r2SCAN predicts that nitrogen at an interstitial site in bixbyite In2O3 [Ia-3] (charge +2, C1 symmetry, local vibrational mode: the 2nd highest of 3, an asymmetric O-N-O stretch) (remark: its lab check passed, but had no case like this) has an isotope shift of the harmonic wavenumber (¹⁵N in place of ¹⁴N at the defect's N) of -20.0 cm-1.

r2SCAN gives antimony at a substitutional site next to nitrogen at a substitutional site in diamond-cubic Ge [Fd-3m] (at the measured lattice, charge 0, C3v symmetry, local vibrational mode: the only one, 2-fold degenerate) an isotope shift of the harmonic wavenumber (¹⁵N in place of ¹⁴N at the defect's N) of -17.6 cm-1.

r2SCAN predicts that a hafnium vacancy next to a silicon dopant on a hafnium site in monoclinic HfO2 (charge -4, C1 symmetry, local vibrational mode: the 2nd highest of 3, mainly a stretch of O-Si) (remark: its lab check passed, but had no case like this) has an isotope shift of the harmonic wavenumber (³⁰Si in place of ²⁸Si at the defect's Si) of -5.6 cm-1.

r2SCAN predicts that interstitial carbon next to a carbon antisite on the silicon site in 4H-SiC (4H polytype, charge +1, Cs symmetry, local vibrational mode: the 2nd highest of 7) has an isotope shift of the harmonic wavenumber (¹³C in place of ¹²C at both of the defect's C) of -23.8 cm-1.

r2SCAN predicts that hydrogen at an interstitial site next to an yttrium dopant on an aluminum site in α-Al2O3 (charge +1, C1 symmetry, local vibrational mode: the highest of 3, mainly a stretch of O-H) (remark: rough, as the stretch pulls hard on its neighbours) has an isotope shift of the harmonic wavenumber (D in place of the defect's H) of -886.6 cm-1, a harmonic H/D wavenumber ratio (D in place of the defect's H) of 1.374 and an isotope shift of the harmonic wavenumber (¹⁸O in place of ¹⁶O at an O 0.99 Å from the defect's H) of -10.2 cm-1.

r2SCAN gives a boron dopant on a magnesium site next to a boron dopant on a magnesium site in rocksalt MgO (charge 0, C2 symmetry, local vibrational mode: the highest of 6, shared by the defect's B and B) (remark: its lab check passed, but had no case like this; the structure may be metastable in r2SCAN) an isotope shift of the harmonic wavenumber (¹⁰B in place of ¹¹B at both of the defect's B) of 63.0 cm-1.

r2SCAN predicts that fluorine at an interstitial site next to zinc at a substitutional site in diamond cubic Si [Fd-3m] (charge -1, C1 symmetry, local vibrational mode: the only one, mainly a stretch of Si-F) has an isotope shift of the harmonic wavenumber (³⁰Si in place of ²⁸Si at a Si 1.63 Å from the defect's F) of -9.2 cm-1.

r2SCAN predicts that interstitial H next to interstitial O in α-quartz SiO2 [P3221] (charge +1, C1 symmetry, local vibrational mode: the highest of 3, mainly a stretch of O-H) (remark: rough, as the stretch pulls hard on its neighbours) has an isotope shift of the harmonic wavenumber (D in place of the defect's H) of -844.6 cm-1, a harmonic H/D wavenumber ratio (D in place of the defect's H) of 1.367 and an isotope shift of the harmonic wavenumber (¹⁸O in place of ¹⁶O at the defect's O) of -11.6 cm-1.

r2SCAN predicts that C on Si's site next to interstitial H in β-Si3N4 [P63/m] (charge +1, C1 symmetry, local vibrational mode: the 2nd highest of 5, mainly a stretch of N-C) has an isotope shift of the harmonic wavenumber (D in place of the defect's H) of -4.3 cm-1, a harmonic H/D wavenumber ratio (D in place of the defect's H) of 1.003, an isotope shift of the harmonic wavenumber (¹³C in place of ¹²C at the defect's C) of -28.5 cm-1 and an isotope shift of the harmonic wavenumber (¹⁵N in place of ¹⁴N at an N 1.37 Å from the defect's C) of -9.1 cm-1.

r2SCAN gives hydrogen at an interstitial site next to a carbon dopant on an oxygen site in beta-Ga2O3 (charge +3, at a 3-fold site of O, C1 but nearly Cs symmetry, local vibrational mode: the highest of 5, mainly a stretch of C-H) an isotope shift of the harmonic wavenumber (D in place of the defect's H) of -813.1 cm-1, a harmonic H/D wavenumber ratio (D in place of the defect's H) of 1.362 and an isotope shift of the harmonic wavenumber (¹³C in place of ¹²C at the defect's C) of -8.6 cm-1.

r2SCAN gives hydrogen at an interstitial site next to a zinc vacancy in wurtzite ZnO [P63mc] (charge -1, Cs symmetry, local vibrational mode: the highest of 5 found about its light atoms, mainly a stretch of O-H) (remark: further local modes may be missing) an isotope shift of the harmonic wavenumber (D in place of the defect's H) of -946.3 cm-1, a harmonic H/D wavenumber ratio (D in place of the defect's H) of 1.373 and an isotope shift of the harmonic wavenumber (¹⁸O in place of ¹⁶O at an O 0.98 Å from the defect's H) of -11.5 cm-1.

r2SCAN gives hydrogen at an interstitial site next to a carbon dopant on an oxygen site in m-ZrO2 (charge +1, at a 3-fold site of O, C1 symmetry, local vibrational mode: the 2nd highest of 3, a bend or wag of H across its bond to C) an isotope shift of the harmonic wavenumber (D in place of the defect's H) of -349.3 cm-1, a harmonic H/D wavenumber ratio (D in place of the defect's H) of 1.341, an isotope shift of the harmonic wavenumber (¹³C in place of ¹²C at the defect's C) of -2.9 cm-1 and an isotope shift of the harmonic wavenumber (¹⁸O in place of ¹⁶O at an O 1.50 Å from the defect's C) of -3.2 cm-1.

r2SCAN predicts that a tungsten vacancy next to an oxygen dopant on a selenium site in 2H-WSe2 [P63/mmc] (2H polytype, at the measured lattice, charge 0, Cs symmetry, local vibrational mode: the 2nd highest of 4, an asymmetric W-O-W stretch) (remark: the ground state's spin is unsure) has an isotope shift of the harmonic wavenumber (¹⁸O in place of ¹⁶O at the defect's O) of -24.4 cm-1.

r2SCAN gives interstitial F next to interstitial H in wurtzite GaN [P63mc] (charge 0, Cs symmetry, local vibrational mode: the 2nd highest of 8, a bend or wag of H across its bond to N) an isotope shift of the harmonic wavenumber (¹⁵N in place of ¹⁴N at an N 1.01 Å from the defect's H) of -1.4 cm-1.

r2SCAN predicts that B on N's site next to interstitial H in h-BN [P63/mmc] (at the measured lattice, charge +1, Cs symmetry, local vibrational mode: the 2nd highest of 2, mainly a stretch of B-H) has an isotope shift of the harmonic wavenumber (¹⁰B in place of ¹¹B at a B 1.30 Å from the defect's H) of 5.7 cm-1.

r2SCAN predicts that hydrogen at an interstitial site next to hydrogen at an interstitial site in cuprite Cu2O (charge 0, C1 symmetry, local vibrational mode: the 4th highest of 6 found about its light atoms, a bend or wag of H across its bond to O) (remark: the structure may be metastable in r2SCAN; the defect has a further local mode, which wasn't calculated) has an isotope shift of the harmonic wavenumber (¹⁸O in place of ¹⁶O at an O 0.98 Å from the defect's H) of -2.3 cm-1.